Simulation summary

crystal, case, functional, remark, result
(001)-oriented silicon with an otherwise bare 2×1 surface and rebonded SB step edges, "reaction CH3* + H* → CH4(g) (recombinative desorption) at the two atoms of the upper terrace's last dimer (Ge-CH3 and Ge-H), A = 4.73 nm² per surface cell", HSE06-D3(BJ)//r²SCAN+rVV10, "r2SCAN+rVV10 missed its lab check on barriers; a higher saddle may lie on the way; other bonds change too; the steps were kept buckled, though a level form with spins is lower in some methods; the surface rearranged as it relaxed", activation energy 2.24 eV
a-SiO2 (4.1 OH/nm²), "reaction AlMe3 → AlC2H6* + CH3* (AlMe3 = trimethylaluminium), A = 1.45 nm² per cell", optB88-vdW//r²SCAN+rVV10, r2SCAN+rVV10 missed its lab check on barriers; one patch of a glass that a learned potential made; the slab has a lower form, activation energy Ea referenced to the adsorbed state 2.67 eV; ETS relative to the separated reactants 1.59 eV
β-Si3N4(0001) with 6.0 Si-H and 6.0 NH per nm², "etch step (*N)2(*NH)SiH + HF(g) + H2O(g) → (*N)2(*NH)SiF + H2(g) + H2O(g) (HF replacing H, with H2O as the proton's relay), 1.50 nm² cell", RPBE//r²SCAN+rVV10, r2SCAN+rVV10 missed its lab check on barriers, "activation energy Ea, referenced to the adsorbed state 1.75 eV; transition state energy with respect to the separated reactants 1.43 eV; ETS − E_products(ads) 2.75 eV"
otherwise Br-covered Si(001)-2×1, "reaction SiH2Cl2(g) → SiH2Cl* + Cl* (dissociative adsorption) at the two atoms of one dimer (bare Si and bare Si), 2.36 nm² cell", RPBE//r²SCAN+rVV10, r2SCAN+rVV10 missed its lab check on barriers, "Ea (relative to the adsorbed state) 0.18 eV; ETS relative to separated reactants 0.35 eV; barrier for the reverse reaction 1.37 eV; overall barrier height, largest energy difference between any state and a later, higher one 0.35 eV"
hydroxylated monoclinic ZrO2 (-111) surface with a bridging OH density of 4.5 nm⁻², "reaction C4H9S* + H* → BuSH at a full inhibitor layer of butanethiol (bound by BuSH + OH* → C4H9S* + H2O; 3.0 per nm²), A = 1.33 nm² per cell", optB88-vdW//r²SCAN+rVV10, r2SCAN+rVV10 missed its lab check on layers' densities and losses, activation barrier 0.86 eV; reaction energy with products adsorbed 0.81 eV; reaction energy to the separated products 1.96 eV; desorption energy E_des of the gas-phase product 1.15 eV
a-HfO2 (6.7 OH/nm²), "reaction OH* + PhSH → SPh* + H2O (PhSH = benzenethiol), A = 1.19 nm² per cell", r²SCAN+rVV10, "this method missed its lab check on barriers; an approximate top, which may be no true saddle; one patch of a glass that a learned potential made", activation energy Ea referenced to the adsorbed state 0.09 eV; ETS relative to the separated reactants -0.97 eV
"W (110), bare", "reaction BuPO3H2 → C4H10O3P* + H* (by C-H scission; BuPO3H2 = butylphosphonic acid), A = 1.13 nm² per cell", RPBE//r²SCAN+rVV10, r2SCAN+rVV10 missed its lab check on barriers, activation energy Ea referenced to the adsorbed state 1.27 eV; ETS relative to the separated reactants 0.77 eV
"Ru (0001), bare", "reaction OctPO3H2 → C8H18O3P* + H* (by O-H scission; OctPO3H2 = octylphosphonic acid), A = 1.57 nm² per cell", RPBE//r²SCAN+rVV10, r2SCAN+rVV10 missed its lab check on barriers; crowded by its periodic images, activation energy Ea referenced to the adsorbed state 0.55 eV; ETS relative to the separated reactants 0.98 eV
clean a-Al2O3, "ligand transfer O* + SF4 → O-SF3* + F*, which hands F to a top Al atom (originally bonded to 3 O), surface area of 1.11 nm² per cell", r²SCAN+rVV10, not checked against measurements; no saddle was found; one patch of a glass that a learned potential made; the barrier from the intact adsorbed state is unknown, Ea from the initial state of the path 0.00 eV
pristine TiN(100), "reaction [C6H5S]* + Ru(EtCp)2 → EtCp* + [C6H5S]Ru(EtCp) (Ru(EtCp)2 = bis(ethylcyclopentadienyl)ruthenium) at a full inhibitor layer of benzenethiol (bound by PhSH → C6H5S* + ½ H2; 2.8 per nm²), less one molecule per cell,, A = 1.78 nm² per cell", rev-vdW-DF2//r²SCAN+rVV10, "not checked against measurements; a lower path may exist; from a constrained structure, not a true saddle; its electronic state is in doubt", activation energy Ea referenced to the adsorbed state 3.02 eV
bare monoclinic WO3(001), "etch step COF2(g) → COF (on 1 O) + F (on 1 W) (COF2 breaking its C-F bond), 1.08 nm² cell", HSE06-D3(BJ)//r²SCAN+rVV10, not checked against measurements; a higher saddle may lie on the way, "activation energy Ea, referenced to the adsorbed state 1.61 eV; transition state energy with respect to the separated reactants 0.97 eV; reverse activation barrier, Ea,rev 0.45 eV; maximum energy climb along the reaction path, from any state to a later one 1.61 eV"
otherwise bare Ge(001)-(2×1), "reaction BH* → B* + H* (decomposition of an adsorbed fragment; the group's H moves to a surface Ge atom that is two bonds from its site) bridging the two atoms of one dimer (Ge and Ge), A = 2.56 nm² per surface cell", rev-vdW-DF2//r²SCAN+rVV10, r2SCAN+rVV10 missed its lab check on barriers, activation energy 1.64 eV; barrier for the reverse reaction 1.37 eV
a-Ta2O5 with 4.7 OH/nm², "reaction O-H* + Ta(NMe2)5 → O-Ta(NMe2)4* + HNMe2 (first ligand exchange), A = 1.27 nm² per surface cell", r²SCAN+rVV10, this method missed its lab check on barriers; no saddle was found; one patch of a glass that a learned potential made; the barrier from the intact adsorbed state is unknown, "activation barrier relative to the start of the reaction pathway 0.00 eV; maximum uphill energy along the full pathway through desorption, from any state to any later one 1.02 eV"
"Mo (110), bare", "reaction [C4H9O3P]H* + MoO2Cl2 → [C4H9O3P]MoOCl2(OH)* at a full inhibitor layer of butylphosphonic acid (bound by BuPO3H2 → PC4H10O3* + ½ H2; 5.9 per nm²), A = 1.54 nm² per cell", optB88-vdW//r²SCAN+rVV10, "not checked against measurements; a higher saddle may lie on the way; the adsorbed precursor is ionized, so this holds only at about one per cell", activation energy Ea referenced to the adsorbed state 3.02 eV